crystal; space group; functional; result
CuGaCr4Te8; F-43m; r2SCAN+rVV10; "Bader volume averaged over Cu sites 17.3 Å^3; Bader volume averaged over Ga sites 18.6 Å^3; Bader volume averaged over Cr sites 12.2 Å^3; Bader volume averaged over Te sites 34.5 Å^3"
Er2GeI2; P-3m1; r2SCAN+rVV10; "Bader volume averaged over Er sites 16.8 Å^3; Bader volume averaged over Ge sites 33.3 Å^3; Bader volume averaged over I sites 45.3 Å^3"
MgI2·H2O; Pnma; r2SCAN+rVV10; "Bader volume averaged over Mg sites 6.1 Å^3; Bader volume averaged over O sites 19.5 Å^3; Bader volume averaged over H sites 2.4 Å^3; Bader volume averaged over I sites 48.5 Å^3"
Ag5Zn3; Cmmm; r2SCAN; "Bader volume averaged over Ag sites 17.5 Å^3; Bader volume averaged over Zn sites 13.5 Å^3"
ScPaVO6; C2; r2SCAN; "Bader volume averaged over Sc sites 8.2 Å^3; Bader volume averaged over Pa sites 15.9 Å^3; Bader volume averaged over V sites 6.8 Å^3; Bader volume averaged over O sites 13.2 Å^3"
Sr2Ni2In; Cmmm; r2SCAN; "Bader volume averaged over Sr sites 20.0 Å^3; Bader volume averaged over Ni sites 22.0 Å^3; Bader volume averaged over In sites 37.8 Å^3"
La5Sc4; I4/mmm; r2SCAN; "Bader volume averaged over La sites 35.5 Å^3; Bader volume averaged over Sc sites 26.6 Å^3"
IrTe2Br; R3m; r2SCAN+rVV10; "Bader volume averaged over Ir sites 21.1 Å^3; Bader volume averaged over Te sites 29.4 Å^3; Bader volume averaged over Br sites 40.0 Å^3"
Ca2Tl2N; P-3m1; r2SCAN; "Bader volume averaged over Ca sites 14.3 Å^3; Bader volume averaged over Tl sites 34.5 Å^3; Bader volume averaged over N sites 20.5 Å^3"
PdSe4S2Br2; P-1; r2SCAN+rVV10; "Bader volume averaged over Pd sites 19.2 Å^3; Bader volume averaged over Se sites 24.5 Å^3; Bader volume averaged over S sites 26.7 Å^3; Bader volume averaged over Br sites 33.0 Å^3"
ScPd2Si; Cmcm; r2SCAN; "Bader volume averaged over Sc sites 10.8 Å^3; Bader volume averaged over Pd sites 19.7 Å^3; Bader volume averaged over Si sites 13.3 Å^3"
SrZr2N3; Immm; r2SCAN; "Bader volume averaged over Sr sites 17.7 Å^3; Bader volume averaged over Zr sites 12.4 Å^3; Bader volume averaged over N sites 16.0 Å^3"
Mg4Ag2Ga3; C2/m; r2SCAN; "Bader volume averaged over Mg sites 6.6 Å^3; Bader volume averaged over Ag sites 28.4 Å^3; Bader volume averaged over Ga sites 27.0 Å^3"
Mg3Zn8Sn; P3m1; r2SCAN; "Bader volume averaged over Mg sites 6.7 Å^3; Bader volume averaged over Zn sites 19.2 Å^3; Bader volume averaged over Sn sites 26.1 Å^3"
CaPtBi2; P4/nmm; r2SCAN+rVV10; "Bader volume averaged over Ca sites 14.1 Å^3; Bader volume averaged over Pt sites 24.5 Å^3; Bader volume averaged over Bi sites 32.1 Å^3"
Ba2Mg4AuGe3; P-4m2; r2SCAN; "Bader volume averaged over Ba sites 28.2 Å^3; Bader volume averaged over Mg sites 7.5 Å^3; Bader volume averaged over Au sites 34.3 Å^3; Bader volume averaged over Ge sites 42.9 Å^3"